Compound	Symmetry	Method	Result
Pb3Hg3SeTeS4	Cm	DFT-r2SCAN	mean distance from Te to its 3 nearest neighbours 2.946 Å; mean distance from S to its 3 nearest neighbours 2.660 Å
Cs3Bi3S3Te2Se	Cm	DFT-HSE06	mean distance from Te to its 3 nearest neighbours 3.120 Å; mean distance from Se to its 3 nearest neighbours 2.945 Å
Ga2Al2S2Te3Se	P1	DFT-r2SCAN	mean distance from Te to its 3 nearest neighbours 2.652 Å
In2Al5GaTe2Se2S4	Cm	HSE06+D3	mean distance from Te to its 3 nearest neighbours 2.685 Å; mean distance from Se to its 3 nearest neighbours 2.505 Å